| crystal | space group | system | theory | remark | result |
|---|---|---|---|---|---|
| TiRh8(110) surface | I4/mmm | 17.1 Å slab | DFT (r2SCAN) | - | average DOS within approximately ±0.2 eV of the Fermi level 1.266 states/eV per atom |
| BaLaPd2Sb2(11-20) surface | P-3m1 | 4.6 Å slab | DFT (r2SCAN) | - | average DOS within approximately ±0.2 eV of the Fermi level 1.234 states/eV per atom |
| YNi2SiP(100) surface | I4mm | 5.8 Å slab | MS-B86bl | - | average DOS within approximately ±0.2 eV of the Fermi level 0.528 states/eV per atom |
| 2H-NbTe2 | P63/mmc | ultrathin sheet, layer count 1 | rVV10 | - | average DOS within approximately ±0.2 eV of the Fermi level 1.089 states/eV per atom |
| Mg5Zn4 | I4/mmm | (100) surface, 17.5 Å film | DFT (LDA) | - | average DOS within approximately ±0.2 eV of the Fermi level 0.384 states/eV per atom |
| BaRh2Ge2(101) surface | I4/mmm | 3.9 Å slab | DFT (PBEsol) | doubtful | average DOS within approximately ±0.2 eV of the Fermi level 0.631 states/eV per atom |
| IrPd3As8(0001) surface | R-3 | 10.4 Å slab | hybrid DFT (HSE06) | - | average DOS within approximately ±0.2 eV of the Fermi level 0.391 states/eV per atom |
| ScGeTe3 | P21/m | - | rVV10 | - | average DOS within approximately ±0.2 eV of the Fermi level 0.531 states/eV per atom |
| MgSc2Sn2 | P4/mbm | - | OFR2 | - | average DOS within approximately ±0.2 eV of the Fermi level 0.401 states/eV per atom |
| W5Mo4 | - | (100) film, about 9 Å thick, with Co for the outermost W | BLYP | - | average DOS within approximately ±0.2 eV of the Fermi level 0.979 states/eV per atom |
| HfZrGa2 | I-4m2 | - | hybrid DFT (HSE06) | - | average DOS within approximately ±0.2 eV of the Fermi level 0.368 states/eV per atom |
| TaNb4Ge3 | I4/mcm | (100) surface, 10.1 Å film | hybrid DFT (HSE06) | - | average DOS within approximately ±0.2 eV of the Fermi level 0.612 states/eV per atom |
| Ta6RhPt5(001) surface | Immm | 17.8 Å slab | SCAN+rVV10 | - | average DOS within approximately ±0.2 eV of the Fermi level 0.647 states/eV per atom |
| KRh2P2(101) surface | I4/mmm | 7.4 Å slab | DFT (PBEsol) | - | average DOS within approximately ±0.2 eV of the Fermi level 0.688 states/eV per atom |
| La2Ni | C2/m | (110) surface, 7.0 Å film | DFT (r2SCAN) | - | average DOS within approximately ±0.2 eV of the Fermi level 1.313 states/eV per atom |
| Ti3Zn2Ga | P4/mmm | (110) surface, 5.9 Å film | DFT (PBEsol) | - | average DOS within approximately ±0.2 eV of the Fermi level 1.266 states/eV per atom |
| MgScNi | P-62m | (10-10) surface, 18.2 Å film | r2SCAN+rVV10 | - | average DOS within approximately ±0.2 eV of the Fermi level 0.772 states/eV per atom |
| AuAsTe | C2/m | (100) surface, 11.8 Å film | hybrid DFT (HSE06) | - | average DOS within approximately ±0.2 eV of the Fermi level 0.380 states/eV per atom |
| BaPd2Ge(10-10) surface | R-3m | 12.6 Å slab | DFT (PBEsol) | - | average DOS within approximately ±0.2 eV of the Fermi level 0.553 states/eV per atom |
| Mg2PdSn2 | - | (101) surface slab, slab thickness of about 9 Å, indexed in the ordered cell, Mg atoms nearest the surface replaced with Zn | DFT (PBEsol) | - | average DOS within approximately ±0.2 eV of the Fermi level 0.239 states/eV per atom |
| PtPdTe3Se | P3m1 | ultrathin sheet, layer count 1 | rVV10 | doubtful | average DOS within approximately ±0.2 eV of the Fermi level 0.636 states/eV per atom |
| ZrPd2Au(100) surface | I4/mmm | 4.0 Å slab | DFT (r2SCAN) | - | average DOS within approximately ±0.2 eV of the Fermi level 1.027 states/eV per atom |
| Hf3PTe3(010) surface | P21/m | 9.6 Å slab | hybrid DFT (HSE06) | - | average DOS within approximately ±0.2 eV of the Fermi level 0.343 states/eV per atom |
| Sc3RuCo2Sn3(10-10) surface | P-62m | 12.8 Å slab | DFT (r2SCAN) | - | average DOS within approximately ±0.2 eV of the Fermi level 0.627 states/eV per atom; spin polarization P close to the Fermi level 18.68 %; highest spin moment of any atom 1.053 Bohr magnetons |